Calculated properties

* In3AsSSe2 [Pmn21], (100) surface, 4.1 Å film: BEEF-vdW E_vac − E_CBM 4.05 eV
* Au4Sn [I4/m]: PET-OMat-S (machine-learned potential) K0 104 GPa
* Sn2Ge3SeTe4 [Imm2], (100) surface, 4.2 Å film: TM ionization energy 4.42 eV
* layered LiRhO2 [R-3m], (11-20) slab, 7.6 Å film: vdW-DF2 work function φ 4.59 eV